formula & case & theory & remark & result \\
\hline
porous OSG (SiCOH) with CH3/Si = 2/3 (Si₂₇C₁₈O₄₅H₅₄ cell) & reaction Si-O + CH3OH → Si-OCH3 + H-O of one molecule with one Si-O bond, for one reaction site picked to give a low-energy product, where O joining 2 Si at 138° is displaced from Si bonded to 3 O and 1 C, breaking a 1.63 Å bond & r²SCAN+rVV10 & the glass is a bond-switching model & zero-point shift in the energy of the molecular precursor state at the bond (free gas and empty glass as reference) 0.04 eV; reaction-energy zero-point correction ΔZPE (free gas and pristine glass as reference) 0.05 eV \\
non-crystalline SiCN hydrogenated to 21 at.% H (cell formula Si₄₆N₃₂C₂₆H₂₈) & reaction Si-C + HCl → Si-Cl + H-C of one molecule with one Si-C bond, at one 1.96 Å bond picked for a low transition state and as typical, with the attacked Si bonded to 2 N and 2 C, and the leaving C to 1 H and 3 Si at angles of 106°, 114° and 120° to the bond & r²SCAN+rVV10 & the glass is a bond-switching model; this glass's gap and easiest reactions may be those of defects & zero-point shift in the energy of the molecular precursor state at the bond (free gas and empty glass as reference) 0.05 eV; zero-point energy correction to the transition-state energy relative to the free gas and the empty glass -0.04 eV; reaction-energy zero-point correction ΔZPE (free gas and pristine glass as reference) 0.18 eV \\
a-SiOCN containing 11 at.% H (Si₄₀O₄₀N₁₈C₁₀H₁₄ cell) & reaction Si-O + H2S → Si-SH + H-O of one molecule with one Si-O bond, Si–O scission at a site chosen as representative, 1.61 Å bond, target Si bound to 2 O, 1 N and 1 C, leaving-group O shared by 2 Si with a bridging angle of 152° & r²SCAN+rVV10 & the glass is a bond-switching model & zero-point shift in the energy of the molecular precursor state at the bond (free gas and empty glass as reference) 0.10 eV \\
amorphous GeSe & reaction Ge-Ge + CH3OH → Ge-OCH3 + H-Ge of one molecule with one Ge-Ge bond, at one 2.6 Å bond picked as typical, with the attacked Ge bonded to 3 Se and 1 Ge, and the leaving Ge to 2 Se and 1 Ge at angles of 94° and 103° to the bond & r²SCAN+rVV10 & a learned potential made the glass & zero-point shift in the energy of the molecular precursor state at the bond (free gas and empty glass as reference) 0.06 eV \\